Calculated properties

As measured, SiO2 (phase not stated) has a density of 2.65 g/cm³ (crystalline). As measured, SiO2 (quartz, P3121) has a cohesive energy of 446 kcal/mol (298 K). Calculations on SiO₂ (Cmc2₁) with r²SCAN yield a theoretical density of 1.95 g/cm^3, an E_hull (compound itself excluded from the hull) of 13 meV per atom and a cohesive energy per atom of 6.46 eV per atom.
With r2SCAN+U, we obtain for CuVO₃ (I4/mmm) a theoretical density of 1.20 g/cm^3.
Measurements on FeSbO4 (rutile, P42/mnm) find a density of 6 g/cm³ (powder). Calculations on FeSbO₄ (Cm) with PBE+U yield a theoretical density of 5.78 g/cm^3.
Experiment gives FeBO3 (R-3c) a density of 4.28 g/cm³ (trigonal, 298 K, X-ray density). With r²SCAN, we obtain for calcite-type FeBO₃ a theoretical density of 4.26 g/cm^3, an E_hull (compound itself excluded from the hull) of 1 meV per atom and a cohesive energy per atom of 5.99 eV per atom.
Calculations on Ba₂FeAl₃O₈ (P3) with r2SCAN+U yield a theoretical density of 4.18 g/cm^3 and an E_hull (compound itself excluded from the hull) of 30 meV per atom.
Calculations on NdInSb₂ (C222₁) with r2SCAN+rVV10 yield a theoretical density of 7.35 g/cm^3, an E_hull (compound itself excluded from the hull) of 50 meV per atom and a N(E_F) of 0.25 per eV per atom.
Calculations on GdPd4In3 (Im-3m) with r²SCAN yield a theoretical density of 10.34 g/cm^3, a cohesive energy per atom of 4.08 eV per atom and a N(E_F) of 0.46 per eV per atom.
With r2SCAN+D4, we obtain for N₂S₃Cl₂ (P2₁) a theoretical density of 2.10 g/cm^3 and an E_hull (compound itself excluded from the hull) of 335 meV per atom.
Calculations on Cr₂ReO₆ (P4₂/mnm) with r2SCAN+U yield a theoretical density of 6.94 g/cm^3 and an E_hull (compound itself excluded from the hull) of 11 meV per atom.
Calculations on Sr₂HfO₄ (Pbam) with r²SCAN yield a theoretical density of 6.68 g/cm^3 and a cohesive energy per atom of 6.46 eV per atom.
Calculations on Al4Mo3O3N6 (P321) with r²SCAN yield a theoretical density of 5.85 g/cm^3 and a cohesive energy per atom of 5.93 eV per atom.
Calculations on CaMgSi (Pnma) with r²SCAN yield a theoretical density of 2.24 g/cm^3, an E_hull (compound itself excluded from the hull) of -89 meV per atom and a cohesive energy per atom of 3.32 eV per atom.